Calculated properties

MgY₇ in Fm-3m by r2SCAN meta-GGA => main component Vzz of the EFG tensor at Mg 0.00 ×10²¹ V/m²